formula; space group; method; result; experiment
monoclinic Bi2Ca3Te6; P2/m, monoclinic; r²SCAN+rVV10; "mass density 5.71 g/cc; energy of cohesion 3.59 eV/atom"; -
cinnabar-type mercury selenide; -; r²SCAN+rVV10; "mass density 8.83 g/cc; decomposition energy ΔEd (compound minus competing phases) -157 meV atom⁻¹; energy of cohesion 1.96 eV/atom"; "HgSe (F-43m): cohesive energy = 344 kJ/mol (heats of formation); HgSe (tiemannite, F-43m): density = 8.266 g/cm³"
triclinic SbSeS5; P1, triclinic; r²SCAN+rVV10; "mass density 3.03 g/cc; decomposition energy ΔEd (compound minus competing phases) 106 meV atom⁻¹; energy of cohesion 2.99 eV/atom"; -
rhombohedral YAl3B3O12H3; R3, rhombohedral; r²SCAN+rVV10; "mass density 3.64 g/cc; decomposition energy ΔEd (compound minus competing phases) 73 meV atom⁻¹; energy of cohesion 6.14 eV/atom"; -
β-GaS; P63/mmc; r²SCAN+D4; "mass density 3.92 g/cc; decomposition energy ΔEd (compound minus competing phases) -91 meV atom⁻¹"; density = 3.75 g/cm³ (hexagonal)
rhombohedral ordered Li2HfW0.125Mo0.875O6; R3, rhombohedral; r²SCAN+U; "mass density 6.19 g/cc; decomposition energy ΔEd (compound minus competing phases) 82 meV atom⁻¹"; -
Be2MnTe3; Imm2; r²SCAN+rVV10; "mass density 5.05 g/cc; decomposition energy ΔEd (compound minus competing phases) 38 meV atom⁻¹; energy of cohesion 3.58 eV/atom"; -
CaV2O6; P2/c; r²SCAN+U; "mass density 2.92 g/cc; decomposition energy ΔEd (compound minus competing phases) 41 meV atom⁻¹"; -
CsCl-type osmium monosilicide; -; DFT-r2SCAN; "mass density 14.33 g/cc; decomposition energy ΔEd (compound minus competing phases) 27 meV atom⁻¹; energy of cohesion 6.74 eV/atom; Fermi-level density of states 0.131 per eV per atom"; density = 13.98 g/cm³ (CsCl type)
MgHg3As16; P1; DFT-r2SCAN; "mass density 6.02 g/cc; energy of cohesion 2.49 eV/atom"; -
monoclinic WVYNaO6; P21, monoclinic; r²SCAN+U; "mass density 6.36 g/cc; decomposition energy ΔEd (compound minus competing phases) 16 meV atom⁻¹"; -
tetragonal Nb2Fe2Pb3BaO12; P42nm, tetragonal; DFT-r2SCAN; "mass density 7.65 g/cc; decomposition energy ΔEd (compound minus competing phases) 28 meV atom⁻¹; energy of cohesion 5.52 eV/atom"; -
cubic MgRbBO3; P213, cubic; DFT-r2SCAN; "mass density 3.36 g/cc; decomposition energy ΔEd (compound minus competing phases) -1 meV atom⁻¹; energy of cohesion 5.48 eV/atom"; -
rhombohedral As2Te2Se; R-3m, rhombohedral; rev-vdW-DF2; "mass density 6.03 g/cc; decomposition energy ΔEd (compound minus competing phases) -15 meV atom⁻¹"; -
cubic InLu3O6; Ia-3, cubic; DFT-r2SCAN; "mass density 8.90 g/cc; decomposition energy ΔEd (compound minus competing phases) 19 meV atom⁻¹; energy of cohesion 6.58 eV/atom"; -
monoclinic W2V2BiTbO12; P21, monoclinic; r²SCAN+U; "mass density 7.95 g/cc; decomposition energy ΔEd (compound minus competing phases) 2 meV atom⁻¹"; -
cubic SnCa3S4; Pm-3m, cubic; DFT-r2SCAN; "mass density 3.24 g/cc; decomposition energy ΔEd (compound minus competing phases) 26 meV atom⁻¹; energy of cohesion 4.60 eV/atom"; -
Ta3B4; Immm; DFT-r2SCAN; "mass density 13.50 g/cc; decomposition energy ΔEd (compound minus competing phases) 0 meV atom⁻¹; energy of cohesion 7.73 eV/atom; Fermi-level density of states 0.24 per eV per atom"; density = 13.6 g/cm³ (Nb3B4 type, X-ray)
Po2Te; C2; DFT-r2SCAN; "mass density 8.03 g/cc; decomposition energy ΔEd (compound minus competing phases) -15 meV atom⁻¹; energy of cohesion 2.24 eV/atom"; -
monoclinic Zr4N5; C2/m, monoclinic; DFT-PBEsol; "mass density 6.20 g/cc; decomposition energy ΔEd (compound minus competing phases) 0 meV atom⁻¹; Fermi-level density of states 0.21 per eV per atom"; -
cubic V2Ta4C; Fd-3m, cubic; DFT-r2SCAN; "mass density 13.33 g/cc; decomposition energy ΔEd (compound minus competing phases) 58 meV atom⁻¹; energy of cohesion 7.27 eV/atom; Fermi-level density of states 0.59 per eV per atom"; -
monoclinic Mg10N; C2/m, monoclinic; DFT-r2SCAN; "mass density 1.90 g/cc; decomposition energy ΔEd (compound minus competing phases) 86 meV atom⁻¹; energy of cohesion 2.11 eV/atom; Fermi-level density of states 0.32 per eV per atom"; -
monoclinic InCdCuCs2S4; Cc, monoclinic; DFT-r2SCAN; "mass density 4.50 g/cc; decomposition energy ΔEd (compound minus competing phases) 32 meV atom⁻¹; energy of cohesion 3.28 eV/atom"; -
hexagonal MoInSe2; P63/mmc, hexagonal; DFT-PBEsol; "mass density 6.97 g/cc; decomposition energy ΔEd (compound minus competing phases) 70 meV atom⁻¹; Fermi-level density of states 0.42 per eV per atom"; -